With CHGNet 0.3.0 (machine-learned potential), we obtain for cubic MoSTe in F-43m a Hill-averaged shear modulus G<sub>H</sub> of 3.20 GPa, an isotropic Young's modulus in the Voigt–Reuss–Hill (VRH) scheme of 9.16 GPa, an elastic tensor component C<sub>11</sub> of 23.66 GPa, an elastic tensor component C<sub>12</sub> of 21.20 GPa, an elastic tensor component C<sub>44</sub> of 5.94 GPa and a Poisson's ratio ν<sub>H</sub> in the Hill approximation of 0.431.
Calculations on trigonal SnSi<sub>5</sub>C<sub>4</sub>Ge<sub>2</sub> in P3m1 with optB86b-vdW yield a formation energy of 0.4 eV per atom.
Calculations on rhombohedral Ba<sub>3</sub>RhMn<sub>2</sub>O<sub>9</sub> in R3m with DFT-PBE yield a net magnetization of 0.1 μ_B/atom.
Calculations on trigonal NbSiC<sub>2</sub> in P3m1 (+0.8% biaxial strain in the (0001) plane) with PET-OMat-S (machine-learned potential) yield a strain energy per atom of 1.733 meV/atom and a half-trace of the in-plane stress tensor (compression negative) of 2.690 GPa.
Calculations on cubic LiBiHf<sub>2</sub>O<sub>6</sub> in Fm-3m with MACE-MPA-0 (machine-learned potential) yield an average volume per atom of 14 Å^3/atom.
Calculations on monoclinic GeSiO<sub>4</sub> in P2<sub>1</sub> (-1.6% biaxial strain in the (001) plane) with MACE-MPA-0 (machine-learned potential) yield a strain energy per atom of 1.314 meV/atom and a half-trace of the in-plane stress tensor (compression negative) of -0.851 GPa.
Calculations on Ag5PBr2 in R-3m with MACE-MPA-0 (machine-learned potential) (remark: without LO-TO splitting) yield an ω<sub>max</sub>(Γ) of 282 cm-1.
With DFT-r2SCAN, we obtain for rhombohedral PtCaO<sub>2</sub> in R-3m an electronic density of states near the Fermi level (within about 0.2 eV) of 1.563 states/eV per atom and an average band velocity magnitude at E<sub>F</sub> of 1.757 10⁵ m/s.
Calculations on MgZnO2 in Pm (-0.75% biaxial strain in the (001) plane) with DFT-PBE yield a direction-averaged hole mass m<sub>h</sub> (harmonic mean) of 1.079 mₑ, a strain energy per atom of 0.838 meV/atom and a half-trace of the in-plane stress tensor (compression negative) of -1.325 GPa.
Calculations on AlB2-type ThNi<sub>2</sub> with DFT-r2SCAN yield an electronic density of states near the Fermi level (within about 0.2 eV) of 1.101 states/eV per atom and an average band velocity magnitude at E<sub>F</sub> of 3.003 10⁵ m/s.
With WC, we obtain for a 2D slab of arsenic(III) iodide a theoretical min. direct gap of 2.287 eV.
With WC, we obtain for monoclinic Sc<sub>2</sub>Bi<sub>2</sub>As<sub>3</sub>Br<sub>3</sub> in C2/m an electronic density of states near the Fermi level (within about 0.2 eV) of 0.157 states/eV per atom.
Calculations on tetragonal Be<sub>12</sub>Mn in I4/mmm with DFT-PBE (remark: doubtful: it includes the strain energy of another functional's geometry) yield a formation energy of -0.1 eV per atom.
Calculations on a 2D slab of Sn<sub>3</sub>GeS<sub>8</sub> (+3% uniaxial strain along a shortest lattice vector, other dimensions held) with DFT-PBEsol (remark: doubtful) yield a direction-averaged hole mass m<sub>h</sub> (harmonic mean) of 0.572 mₑ.
With optB88-vdW, we obtain for zinc-blende carborundum a CBM effective mass of 0.30 mₑ. In experiments on it, the electron mass is 0.31 m_e (zincblende).
Calculations on orthorhombic TiCoIr in Imma with SevenNet-l3i5 (machine-learned potential) yield a lowest zone-centre optic mode frequency (negative when imaginary) of -77.54 cm-1.